Simulation summary

Q: What does r²SCAN give for a Ga atom (bonded to 4 O; 3.58 Å from the defect) at an O vacancy (charge +2; the missing O was bonded to 2 In, 1 Ga and 1 Zn; nearest metals In at 2.3 Å, In at 2.3 Å, Ga at 2.3 Å, Zn at 2.4 Å and Ga at 3.6 Å) in amorphous In-Ga-Zn oxide (In:Ga:Zn = 3:2:1) (remark: not checked against measurements; a learned potential made the glass; includes a lasting rearrangement of the glass; without the cell's charged background, about 0.2 eV higher per unit of positive charge; with the core hole its sign may differ)?
A: The Ga 1s binding energy shift without final-state effects, relative to the Ga average in the defect-free film is 0.31 eV and the Ga 1s binding energy shift without final-state effects, relative to the same atom in the absence of the defect is 0.19 eV.

Task: estimate the r²SCAN result for C_O–Ga_i in monoclinic Ga2O3 (in its lowest form at each charge) (remark: not checked against measurements).
Answer: minimum eigenvalue of the elastic dipole tensor P(q = +1), electron chemical potential at the VBM (positive for a defect that expands the host) 17.8 eV, elastic dipole P_mid (intermediate eigenvalue, positive for outward expansion of the crystal), charge +1, E_F = VBM 24.1 eV and elastic dipole tensor, max. principal value (q = +1, E_F at VBM, > 0 for expansion) 28.4 eV

Task: estimate the r2SCAN molecular dynamics result for the recoil ejection of TiH from the surface of initially bare TiN(100), then modified (added H: 5.6 per nm²) (kick along the outward normal to the group TiH as a whole, which has 4 Ti-N and 1 Ti-H bonds to the surface and whose Ti lies 2.19 Å below the highest atom, 0.71 nm² cell at 0 K, one trajectory after a recoil of 8.847 eV).
Answer: z(102.74 fs) − z(0) for TiH 3.51 Å and z(131.24 fs) − z(0) for TiH 4.02 Å

Task: estimate the PBEsol ΔSCF on r2SCAN+rVV10 geometries result for a Cl atom (in C2H6ClSi; bonded to Si) of reacted SiMe3Cl (split into C2H6ClSi (on C) and CH3 (on C)) on clean diamond C(100)(2×1), symmetric-dimer reconstruction (coverage 0.99 per nm²) (remark: its lab check passed, but had no case like this; other products may be lower).
Answer: Cl 2p3/2 BE (vs. E_vac of the adsorbate-free surface, one-point calibration to experiment) 204.79 eV